RPBE//r2SCAN+rVV10 run on hydroxylated α-cristobalite SiO2(101) with 4.9 single silanols per nm², reaction O-SiMe3* + AlCl3 → O-AlCl2* + SiMe3Cl (inhibitor's displacement; following O-H* + SiMe3(NMe2) → O-SiMe3* + HNMe2; the grafted Si is bonded to one O of the surface), 1.63 nm² cell (remark: not checked against measurements) finished: adsorption energy of the reactant before it reacts (negative values mean binding) = -0.61 eV, reaction energy ΔE, separated reactants → separated products, at the most favorable site found = -0.74 eV
HSE06-D3(BJ)//r2SCAN+rVV10 run on Si(100)(2×1)-H, one H atop each dimer atom, etch step (*Si)Si(OH)3 + HF(g) → *SiH + SiF(OH)3(g) (HF breaking the last Si-Si back bond; once the site has reacted with 2 H2O), 1.18 nm² cell (remark: not checked against measurements) finished: ΔE_ads before reaction (negative if bound) = -0.44 eV, reaction energy ΔE = E(separated products) − E(separated reactants) = -1.30 eV, reaction energy from the separated reactants to the adsorbed products, before desorption = -1.77 eV, product desorption energy = 0.47 eV
r2SCAN+rVV10 run on clean Si(001) 2×1, reaction SiH4(g) → SiH3* + H* (dissociative adsorption; SiH3 goes to the C atom and H to the Si atom) at the two atoms of one dimer (bare Si and bare C), 2.36 nm² cell (remark: not checked against measurements) finished: adsorption energy of the reactant before it reacts (negative values mean binding) = -0.31 eV, reaction energy from separated reactants to product = -2.21 eV
HSE06-D3(BJ)//r2SCAN+rVV10 run on (100) surface of Si0.5Ge0.5 in the 2×1 reconstruction with one H at each end of every dimer, etch step (*Ge)(*GeH)(*Si)SiH + HF(g) → (*Ge)(*GeH)SiHF + *SiH (HF breaking the Si-Si back bond), at the Si that starts bonded to H at 1.49, Si at 2.36, Ge at 2.40 and Ge at 2.45 Å, whose 2.36 Å bond breaks, 1.22 nm² cell (remark: not checked against measurements; one random arrangement of the alloy) finished: ΔE_ads prior to reaction (< 0 when bound) = -0.19 eV, product energy relative to the separated reactants = -0.44 eV
HSE06-D3(BJ)//r2SCAN+rVV10 run on β-Si3N4(0001) with 6.0 surface NH2 and 6.0 surface NH species per square nanometre, reaction N-H* + Hf(OMe)4 → N-Hf(OMe)3* + MeOH (first ligand exchange), 1.50 nm² cell (remark: not checked against measurements) finished: adsorption energy of the reactant before it reacts (negative values mean binding) = -1.25 eV, net reaction energy including product desorption, from separated reactants to separated products = -0.05 eV, reaction energy ΔE, separated reactants → separated products, at the most favorable site found = -0.52 eV, reaction energy from separated reactants to adsorbed products, before desorption = -0.79 eV, desorption energy of the gaseous product = 0.74 eV